DFT results

Ag2Pd5Sb in I4/mmm | r²SCAN | avg. Bader charge (Pd) -0.18 e | avg. Bader charge (Ag) 0.09 e | avg. Bader charge (Sb) 0.70 e